First-principles data

formula, system, functional, remark, result
chlorinated m-HfO₂(1̄11) with 9.2 Cl/nm², "reaction Hf* + 4 Cl* + 4 CF3COOH(g) → Hf vacancy + Hf(CF3COO)4(g) + 4 HCl(g) at a top Hf atom (originally bonded to 4 O and 3 Cl), 1.31 nm² surface cell", RPBE//r2SCAN+rVV10, r2SCAN+rVV10 missed its lab check on which materials etch; includes the strain of a crowded layer; may include a rearrangement of the surface, energy change of the overall reaction per etched atom -1.60 eV
product complex of the gas-phase protolysis Rh(MeCp)(chd) + N2H4 → Rh(NH2NH)(chd) + MeCpH, "singlet; MeCpH: 1-methylcyclopentadiene, chd: 1,3-cyclohexadiene", PW6B95-D3(BJ)//ωB97X-D3(BJ), not checked against measurements, "H_rel (298 K, separated reactants as zero) 103.4 kJ mol⁻¹"